compound  space group  case  method  remark  E_vac − E_VBM [eV]
ordered GeS0.5Se0.25Te0.25  Cm, No. 8  two-dimensional (2D) nanosheet, 2 layers  LDA  doubtful  4.89
In2GaP3  I-4m2, No. 119  (100) surface, 6.1 Å film  HSE06@PBE  -  5.61
Janus PtSSe  P3m1, No. 156  two-dimensional (2D) nanosheet, 1 layer  PBE  doubtful  6.34
GeSc2SeTe3  Imm2, No. 44  (100) surface, 5.8 Å film  r²SCAN  -  5.03
Pd3P2S8  P-3m1  sheet, 1 layer  PBE+D3(BJ)  -  6.37
ordered Sn0.5Si0.5O2  P2_1/c, No. 14  (010) surface, 9.1 Å film  RPBE+D3  -  7.44
lithium hafnate  C2/m, No. 12  (100) surface, 14.0 Å film  PBEsol  -  6.01
β-silicon nitride  P6_3/m, No. 176  (0001) surface, 7.3 Å film  HSE06@PBE  -  6.68
ZrTiO4  C2/m  (110) surface, 7.4 Å film  r²SCAN  -  7.39
Sn3PbS2Se2  -  two-dimensional (2D) nanosheet  HSE06  doubtful  4.43
ordered In0.4Al0.6P0.6As0.4  R3m, No. 160  (11-20) surface, 6.1 Å film  revPBE+D3(BJ)  -  5.24
barite-type barium selenate  -  (100) surface, 4.6 Å film  LAK  -  7.40